## ordered Ge0.5Si0.5O2 [C2], same cell size and shape as SnSiO4
HSE06@PBE results
calculated bandgap: 6.00 eV

## wurtzite InAs, under biaxial strain of +1.2% in the (11-20) plane
LDA results
wavenumber of the lowest-lying optical phonon at the Brillouin zone centre (negative if imaginary): 40.30 cm-1

## AuNbZrLi [Pmm2]
RPBE results
DOS within ~0.2 eV of E_F: 0.861 states/eV per atom

## Hf2ZrTiS2Se6 [Cm], +1.5% biaxial strain in the (100) plane
r2SCAN+D3(BJ) results
average volume per atom: 24.3 Å3/atom

## ordered LiCl0.5Br0.5 [R-3m], under +1.5% shear between [1-100] and [0001]
PET-OMat-S (machine-learned potential) results
E_strain: 0.208 meV per atom
shear stress component: 0.235 GPa

## ordered CdS0.25Se0.5Te0.25 [P3m1], under biaxial strain of +0.75% in the (0001) plane
r2SCAN results
calculated bandgap: 0.51 eV

## GaTlSeTe [Fmmm]
optB86b-vdW results
remark: doubtful: the k-points may have missed a band edge, or a crossing of bands
calculated bandgap: 0.31 eV

## Sn2GeSeTe2 [P3m1]
PBE results
c33: 32.03 GPa
c44: 19.43 GPa
ν_H: 0.245
polycrystalline longitudinal elastic wave velocity v_l: 3.076 km s⁻¹
isotropic aggregate V_S: 1.787 km s⁻¹
Debye temperature from elastic constants: 189.0 K

## ordered In0.8Al0.2As0.4Sb0.6 [R3m]
PET-MAD-S 1.6 (machine-learned potential) results
average volume per atom: 31.2 Å3/atom

## mixed-valence perovskite AuCsBr3
revPBE results
calculated bandgap: 0.60 eV
measured: optical gap 1.6 eV (distorted perovskite, optical reflectivity)

## Nowotny–Juza MgLiAs, +1.5% strain applied along the [001] axis
PBE+D2 results
E_strain: 1.058 meV per atom
applied uniaxial stress (σ > 0 for tension): 1.179 GPa

## ordered Cd0.25Zn0.75S0.875Se0.125 [Cm], (010) plane strained biaxially by +1.5%, remaining dimensions unchanged
PBEsol results
mean nearest-neighbour distance: 2.377 Å
distance from sulfur to the closest atom in its first coordination shell: 2.334 Å
longest S bond length in the first coordination shell: 2.553 Å